Computed values

We ran HSE06 hybrid DFT on Sr2La4Al3Ti2WO18 [P-1] and found that its magnetic moment is 0.00 μB per atom.